Computed values

In<sub>3</sub>AsSb<sub>2</sub>(100) surface [No. 36], 8.7 Å thick film by WC -> vacuum work function 4.3 eV
Au<sub>6</sub>GeBi<sub>2</sub>(0001) surface [No. 164], 12.3 Å thick film by MVS -> vacuum work function 4.3 eV
Ag<sub>2</sub>InSe<sub>2</sub>S(010) surface [No. 9], 18.7 Å thick film by r2SCAN+D3(BJ)-ATM -> vacuum work function 6.0 eV
TaNb<sub>2</sub>Mo<sub>3</sub>(100) surface [No. 51], 9.1 Å thick film by HSE12s+SOC -> vacuum work function 4.7 eV